DFT results

crystal, symmetry, case, method, remark, result
polar orthorhombic (Pca21) HfO2 with Ti on 12.5% of the cation sites, -, "(111) film at +2% biaxial strain, one quasi-random Hf28Ti4O64 cell, uniform polarization reversal with the polar and spacer layers swapping roles", HSE06 on r2SCAN+rVV10 geometries, -, calculated electronic band gap (at the transition state) 5.00 eV
m-hafnium oxide, -, "carbon–magnesium complex (CO–MgHf), charge +1, spin 1/2, on the O site with 3 Hf at a mean 2.08 Å, about C1 symmetry, nucleus: Hf with 7 O at 2.01 to 2.27 Å and 1 C at 2.66 Å, 2.66 Å from the atom with the most spin", HSE06, the isotropic part lacks core polarization, ¹⁷⁷Hf isotropic hyperfine parameter a_iso 22.5 MHz; axial part (A∥ − A_iso)/2 of the ¹⁷⁷Hf hyperfine tensor 1.19 MHz
MgZnSe₂, P4̄m2, "substitutional gallium on the magnesium site (GaMg), an ordered alloy, with the pure elements as reservoirs", HSE06, a lower state may be missing; not checked against measurements, formation energy for E_F in the middle of the band gap 1.24 eV; defect charge state q (E_F at midgap) 1 e; formation energy at the VBM for charge state +1 -0.23 eV
w-aluminum nitride, -, "sulfur–vacancy complex (SN–VN), charge +1, spin 1/2, about C1 symmetry, nucleus: N with 4 Al at 1.87 to 1.89 Å, 3.27 Å from the atom with the most spin, mean of 2 alike", HSE06, -, ¹⁴N isotropic hyperfine coupling constant 15.5 MHz; dipolar hyperfine coupling T of ¹⁴N (A∥ = A_iso + 2T) 2.14 MHz; ¹⁴N nuclear quadrupole coupling constant -0.17 MHz; EFG asymmetry parameter η 0.11; local spin population from Voronoi analysis 0.045 electrons; local s-channel spin population (PAW-sphere projection) 0.005 electrons